{"formula": "AsLiZn", "sg": "P4/nmm, No. 129", "xc": "r2SCAN meta-GGA", "cell volume per atom [Å³ per atom]": 17}
{"formula": "C3IrZn4", "sg": "P1, No. 1", "xc": "r2SCAN meta-GGA", "magnetic moment [μB/atom]": 0.0}
{"formula": "AsFeTe", "sg": "P2_12_12, No. 18", "xc": "r2SCAN meta-GGA", "ΔHf [eV per atom]": -0.1}
{"formula": "As2Cr2Sc", "sg": "P4/nmm, No. 129", "xc": "r2SCAN+rVV10", "site magnetic moment (max.) [Bohr magnetons]": 3.21, "magnetisation μ0M [T]": 0.00, "magnitude of the spin polarization at the Fermi level [%]": 0.00, "lowest energy among non-FM spin configurations, referenced to FM [meV per magnetic atom]": -202}